Calculated properties

LAK run on Al in I4/mmm, Be substituting for Al, 1 in 36 (remark: doubtful: it includes the strain energy of another functional's geometry) finished: energy of substitution = 0.66 eV
DFT-r2SCAN run on Sr2AgCu3P4 in C222, Ni substituting for Cu (5-fold site), 1 in 9 finished: energy of substitution = -0.75 eV
DFT-HSE06 run on TiCr2Mn in F-43m, V substituting for Cr (next to 4 Cr and 4 Ti), 1 in 16 finished: energy of substitution = -0.88 eV
PET-OMAD-S (machine-learned potential) run on HfWSi in Pnma, point defect Al_{Si}, substitution level 1/8 finished: energy of substitution = 1.42 eV
TM run on antiperovskite Sr3SnO in Pm-3m, point defect Ca_{Sr}, substitution level 1/24 (remark: doubtful: it includes the strain energy of another functional's geometry) finished: energy of substitution = -0.05 eV
SevenNet-l3i5 (machine-learned potential) run on SrLa2AlO in P2/m, B substituting for O, 1 in 6 finished: energy of substitution = 7.04 eV
DFT-HSE06 run on La2ScAlO6 in P21/c, point defect Sr_{Sc}, substitution level 1/4 (remark: doubtful: it includes the strain energy of another functional's geometry) finished: energy of substitution = 7.56 eV
DFT-HSE06 run on ScNbPd14 in P4/mmm, point defect Pt_{Pd} (site 2 of 5), substitution level 1/28 finished: energy of substitution = 0.10 eV
r2SCAN+SOC run on Y3Ru2Au in P4/mmm, point defect Cd_{Au}, substitution level 1/4 finished: energy of substitution = 1.18 eV
DFT-HSE06 run on InAlAsSb in R3m, point defect Sn_{Sb} (next to 1 Al and 3 In), substitution level 1/8 (remark: doubtful: it includes the strain energy of another functional's geometry) finished: energy of substitution = 0.91 eV
DFT-PBEsol run on Mn4Ir7Ge6 in Im-3m, point defect Mg_{Mn}, substitution level 1/8 (remark: not the ground state) finished: energy of substitution = -1.23 eV
PET-OMat-S (machine-learned potential) run on Mn11Si5 in Pm-3m, As substituting for Si (site 1 of 3), 1 in 10 finished: energy of substitution = 1.09 eV